Simulation summary

Formula & Symmetry & Theory & Result \\
\hline
monoclinic Pd4ZrHf2As4 & Pm & DFT-r2SCAN & Hf 5d contribution to N(EF) in states per eV per Hf atom 0.13; Zr 4d contribution to N(EF) in states per eV per Zr atom 0.18; Pd 4d contribution to N(EF) in states per eV per Pd atom 0.057; As 4s contribution to N(EF) in states per eV per As atom 0.004; As 4p contribution to N(EF) in states per eV per As atom 0.057 \\
tetragonal Pd4ScBa2Sb3 & P-4m2 & DFT-r2SCAN & Ba 5d contribution to N(EF) in states per eV per Ba atom 0.46; Sc 3d contribution to N(EF) in states per eV per Sc atom 0.85; Pd 4d contribution to N(EF) in states per eV per Pd atom 0.25; Sb 5s contribution to N(EF) in states per eV per Sb atom 0.033; Sb 5p contribution to N(EF) in states per eV per Sb atom 0.46 \\
rhombohedral Al4Pt3Rh & R3 & DFT-r2SCAN & Rh 4d contribution to N(EF) in states per eV per Rh atom 0.64; Pt 5d contribution to N(EF) in states per eV per Pt atom 0.30; Al 3p contribution to N(EF) in states per eV per Al atom 0.37 \\
MgPt3In2 & P2/m & DFT-r2SCAN & Pt 5d contribution to N(EF) in states per eV per Pt atom 0.20; In 5s contribution to N(EF) in states per eV per In atom 0.063; In 5p contribution to N(EF) in states per eV per In atom 0.27 \\